First-principles data

## AgCuGa2TeSe3 in P1
r2SCAN results
transverse wave speed cT in a polycrystalline solid: 2.034 km s⁻¹
Debye temperature from elastic constants: 233.2 K

## BaRa3F8 in Pm-3m
PET-MAD-S 1.6 (machine-learned potential) results
transverse wave speed cT in a polycrystalline solid: 1.934 km s⁻¹
Debye temperature from elastic constants: 230.6 K

## Fe6Co2PdPtNi6 in No. 42
EAM (force field) results
transverse wave speed cT in a polycrystalline solid: 2.260 km s⁻¹
Debye temperature from elastic constants: 334.3 K

## Mn2Co2Ni2Au2N in No. 69
SevenNet-l3i5 (machine-learned potential) results
transverse wave speed cT in a polycrystalline solid: 1.513 km s⁻¹
Debye temperature from elastic constants: 219.8 K

## SrCa3Cu2Sb2 in P-4m2
SevenNet-l3i5+D3(BJ) (machine-learned potential) results
transverse wave speed cT in a polycrystalline solid: 1.717 km s⁻¹
Debye temperature from elastic constants: 195.5 K

## Na4Lu4SeS7 in R3m
PET-OMAD-S (machine-learned potential) results
transverse wave speed cT in a polycrystalline solid: 2.366 km s⁻¹
Debye temperature from elastic constants: 281.2 K

## Sc5BiSb3Te in No. 63
PET-OMat-S (machine-learned potential) results
transverse wave speed cT in a polycrystalline solid: 2.297 km s⁻¹
Debye temperature from elastic constants: 257.5 K

## Ba2HfOS3 in Immm
PBEsol results
transverse wave speed cT in a polycrystalline solid: 2.585 km s⁻¹
Debye temperature from elastic constants: 299.6 K

## WPdAu3 in Cm
EAM (force field) results
transverse wave speed cT in a polycrystalline solid: 1.358 km s⁻¹
Debye temperature from elastic constants: 178.5 K

## Ac2Cu2O2SeS in Imma
MACE-MPA-0 (machine-learned potential) results
transverse wave speed cT in a polycrystalline solid: 1.885 km s⁻¹
Debye temperature from elastic constants: 234.1 K

## Y6Ni6AlGa2 in Immm
PET-OMat-S (machine-learned potential) results
transverse wave speed cT in a polycrystalline solid: 2.261 km s⁻¹
Debye temperature from elastic constants: 284.9 K

## Mn5BeTe6 in No. 8
HSE06 results
remark: not the ground state
transverse wave speed cT in a polycrystalline solid: 1.811 km s⁻¹
Debye temperature from elastic constants: 192.8 K

## Cd8S6TeSe in Pm
Stillinger-Weber (force field) results
transverse wave speed cT in a polycrystalline solid: 2.645 km s⁻¹
Debye temperature from elastic constants: 294.0 K

## Ta3TiCu3 in No. 187
PET-OMAD-S (machine-learned potential) results
transverse wave speed cT in a polycrystalline solid: 2.458 km s⁻¹
Debye temperature from elastic constants: 333.7 K

## Pt9LiAg2 in No. 164
MACE-MPA-0 (machine-learned potential) results
transverse wave speed cT in a polycrystalline solid: 1.879 km s⁻¹
Debye temperature from elastic constants: 252.4 K

## La2IrRhAu in No. 6
r2SCAN results
transverse wave speed cT in a polycrystalline solid: 1.363 km s⁻¹
Debye temperature from elastic constants: 160.5 K